First-principles data

- HfO2 (Pca21), La on Hf's site next to Ta on Hf's site, charge -1, spin 1/2, about C1 symmetry, nucleus: Hf with 7 O at 2.03 to 2.27 Å, 3.43 Å from the atom with the most spin: HSE06 hybrid DFT (remark: hardly checked against measurements for such a metal; the electron may be partly the host's own; the isotropic part lacks core polarization) ¹⁷⁷Hf HFC principal value Aii (lowest in magnitude) 5.56 MHz, intermediate-magnitude principal value of the ¹⁷⁷Hf hyperfine tensor 5.88 MHz, hafnium-177 hyperfine interaction tensor eigenvalue farthest from zero 6.36 MHz